| Formula | System | Functional | Remark | Result |
|---|---|---|---|---|
| gas-phase reaction Ni(EtCp)2 + NH3 → Ni(EtCp)(NH2) + EtCpH | - | ωB97M-V//PBE0-D3(BJ) | not checked against measurements | reaction enthalpy ΔHr at T = 298 K 122.9 kJ/mol; free energy change ΔG for the reaction at 298 K, 1 bar 108 kJ/mol; free energy change ΔG for the reaction at 500 K, 1 bar 96 kJ/mol; free energy change ΔG for the reaction at 700 K, 1 bar 84 kJ/mol |
| low-density amorphous InGaZnO4 (5.53 g/cm³) | Zn atom (bonded to 4 O; to 3 O without the defect; 3.67 Å from the defect) at an O vacancy (charge +2; the missing O was bonded to 2 In, 1 Ga and 1 Zn; nearest metals Ga at 2.2 Å, In at 2.3 Å, In at 2.6 Å, Zn at 3.7 Å and Zn at 3.7 Å) | HSE06 on r²SCAN geometries | such values missed their lab check; a learned potential made the glass; includes a lasting rearrangement of the glass | C_Q(⁶⁷Zn) -33.2 MHz |